Calculated properties

formula  case  functional  Ge–O(phenolic) bond length [angstrom]  smallest Ge–O bond length to a hydroxido ligand [angstrom]  maximum Ge–O bond length to a hydroxide ligand [angstrom]  distance between germanium and the coordinated water oxygen [angstrom]
aqueous [Ge(C6H5O)(OH)3(H2O)]  trigonal bipyramidal, singlet, ligand bound by 1 phenolic O; ligand, in any protonation state: phenolate  B3LYP-D4/C-PCM with no outer waters  1.835  1.783  1.788  2.250